Within DFT (PBEsol), the band of the antisymmetric N-C stretch of CH3 bonded to N (the highest in wavenumber of 3 such; one mode per cell) at the reacting site after the step HfCp(NMe2)3 → Hf(C5H5)(NMe2)2* + NMe2* on p(2×2) buckled-dimer reconstruction of clean Si(100) (1.2 nm² cell) (remark: not checked against measurements; the product may have lower forms; rough, from few k-points) is found to have an in-plane IR intensity per cell (x + y) of 190 km/mol.